Calculated properties

r2SCAN+rVV10 run on hydroxylated α-cristobalite SiO2(101) (single silanols, 4.9 OH/nm²), reaction O-H* + InEt3 → O-InEt2* + C2H6 (first ligand exchange), 1.63 nm² supercell (remark: charges from the smooth valence density) finished: Bader charge of the reacting H atom at the transition state = 0.53 e, Bader charge of the reacting In atom at the transition state = 1.27 e, Bader charge of the reacting C atom at the transition state = -0.32 e
HSE06 ΔSCF on r2SCAN+rVV10 geometries run on amorphous HfO2 with 6.7 OH groups/nm², surface O atom (bonded to 2 Hf, and to Hf of the adsorbate; 2.0 Å below the adsorbate-free surface's top heavy atom) beside the adsorbed product of the step O-H* + O-HfCl3* → (O)2HfCl2* + HCl (earlier: HfCl4 binds at O-H and loses Cl as HCl), coverage 0.84 × 10¹⁴ cm⁻² (remark: its lab check passed, but had no case like this; one small patch, and a learned potential made the glass; the product may have lower forms) finished: core-level O 1s binding energy (from the vacuum level of the adsorbate-free surface, calibrated to one measured line) = 534.49 eV, core-level O 1s binding-energy shift (relative to the substrate's own line) = 0.14 eV